DFT results

PBEsol in Quantum ESPRESSO on r2SCAN+rVV10 geometries gives a capacitor at V = 0 (film: wurtzite AlN (0001), both electrodes: TaC (111) with C termination) (8 cation planes thick, rock-salt TaC strained to fit the film, abrupt single-domain model) (remark: the same calculation in HSE06 missed its lab check) a conduction-band offset from the electrode Fermi level (P away from the interface) of 1.25 eV, an electron barrier height for polarization directed toward the interface of 2.82 eV, a hole barrier height for polarization directed away from the interface of 3.00 eV and a hole injection barrier at the electrode to which the polarization points of 1.42 eV. HSE06 predicts that interstitial Fe in beta-Si3N4 [P63/m] (charge +2, spin 2, about Ci symmetry, nucleus: Si with 4 N at 1.72 to 1.78 Å, 3.47 Å from the atom with the most spin, mean of 2 alike, the 3rd highest in isotropic coupling's size of 3 such) (remark: the isotropic part lacks core polarization) has a ²⁹Si A-tensor principal component of least magnitude of 0.14 MHz, a middle principal silicon-29 HFC value by magnitude of 0.30 MHz and a largest-magnitude principal component of A(²⁹Si) of -0.81 MHz.